compound  symmetry  system  method  band gap with the 4f electrons by r2SCAN+U [eV]
ErWO₄Cl  C2/m  U: 5, valence: 3  r2SCAN+U, with Er³⁺ and U = 5 eV  3.54